amorphous HfO2 with 6.7 OH per nm², reaction [C6H5S]* + Hf(NMe2)4 → NMe2* + [C6H5S]Hf(NMe2)3 (Hf(NMe2)4 = tetrakis(dimethylamido)hafnium) at a full inhibitor layer of benzenethiol (bound by PhSH + OH* → C6H5S* + H2O; 4.2 per nm²), 1.19 nm² cell by rev-vdW-DF2//r2SCAN+rVV10 (remark: not checked against measurements; one patch of a glass that a learned potential made) => adsorbed-product state energy with respect to the isolated reactants -0.60 eV, ΔE, separated reactants → separated products 0.08 eV
H-terminated Si(100)-(2×1), one H per dimer atom, etch step F2(g) → F (on a further Si) + F (on a further Si), with the surface's Si-Si parted (the first reaction of F2 near the Si-Si dimer bond of (*O)2(*SiH)SiH; O inserted in two of its back bonds), 1.18 nm² cell by ωB97M-V//r2SCAN+rVV10 (remark: not checked against measurements) => energy change from the separated reactants to the product -7.12 eV
clean TiN(100), reaction RuCp2 → C10H9Ru* + H* (by C-H scission, on the surface's metal atoms; RuCp2 = bis(cyclopentadienyl)ruthenium) at a full inhibitor layer of 3-hexyne (bound by hexyne → C6H9* + ½ H2; 2.8 per nm²), 1.78 nm² cell by r2SCAN+rVV10 (remark: not checked against measurements) => adsorbed-product state energy with respect to the isolated reactants 1.48 eV
CH3C(C)CO* dissociation into CH3CC* and CO* on Ru(0001) by rev-vdW-DF2 (remark: not checked against measurements) => energy change of the surface reaction, each species adsorbed on its own -0.46 eV
reaction Co(iPr-amd)2* → Co(iPr-amd)* + iPr-amd* on Co/Si-terminated CoSi(100), iPr-amd: N,N'-diisopropylacetamidinate by rev-vdW-DF2 (remark: this method puts whole depositions too far uphill; close to its periodic image, so may depend on the cell's size) => energy change of the surface reaction, each species adsorbed on its own -0.84 eV
the reaction MoHCp2* → MoCp2* + H* on Mo/Si-terminated tetragonal MoSi2(110) by rev-vdW-DF2 (remark: this method puts whole depositions too far uphill) => energy change of the surface reaction, each species adsorbed on its own 0.02 eV
Mo(110) (clean surface), reaction Mo(CO)6 → Mo(CO)5* + CO* at a full inhibitor layer of hexafluoroacetylacetone (enol) (bound by Hhfac → C5HO2F6* + ½ H2; 2.6 per nm²), 1.54 nm² cell by r2SCAN+rVV10 (remark: not checked against measurements; the inhibitors move aside, over an unknown barrier) => adsorbed-product state energy with respect to the isolated reactants 0.70 eV
amorphous Ta2O5 with 4.7 OH per nm², reaction aniline → NHPh* + H* (by N-H scission), 1.27 nm² cell by ωB97M-V//r2SCAN+rVV10 (remark: not checked against measurements; one patch of a glass that a learned potential made; the slab has a lower form) => adsorbed-product state energy with respect to the isolated reactants -0.57 eV
non-crystalline SiO2 with 4.1 surface OH groups per square nanometer, reaction [C2H3O2]* + Hf(OiPr)4 → OiPr* + [C2H3O2]Hf(OiPr)3 (Hf(OiPr)4 = tetraisopropoxohafnium) at a full inhibitor layer of acetic acid (bound by AcOH + OH* → C2H3O2* + H2O; 3.4 per nm²), less one molecule per cell,, 1.45 nm² cell by optB88-vdW//r2SCAN+rVV10 (remark: not checked against measurements; one patch of a glass that a learned potential made; the slab has a lower form) => adsorbed-product state energy with respect to the isolated reactants -1.98 eV, ΔE, separated reactants → separated products -0.33 eV
Co(0001) (clean surface), reaction [C5H7O2]* + Ru(tmm)(CO)3 → [C5H7O2]Ru(tmm)(CO)2* + CO (Ru(tmm)(CO)3 = tricarbonyl(trimethylenemethane)ruthenium) at a full inhibitor layer of acetylacetone (enol) (bound by Hacac → C5H7O2* + ½ H2; 2.7 per nm²), 1.47 nm² cell by rev-vdW-DF2//r2SCAN+rVV10 (remark: not checked against measurements) => adsorbed-product state energy with respect to the isolated reactants 1.30 eV
the reaction Ru(CH3NC(CH3)NCH2)(Me-amd)(CO)2* → Ru(Me-amd)(CO)2* + CH3NC(CH3)NCH2* on Ru/Si-terminated CsCl-type RuSi(110), Me-amd: N,N'-dimethylacetamidinate by rev-vdW-DF2 (remark: this method puts whole depositions too far uphill) => energy change of the surface reaction, each species adsorbed on its own -0.80 eV
the reaction CH3CO* → CH3C* + O* on Rh(111) precovered with 6.0 CH3C per nm², 1.01 nm² cell by optB88-vdW//rev-vdW-DF2 (remark: not checked against measurements) => energy change of the surface reaction, each species adsorbed on its own 0.10 eV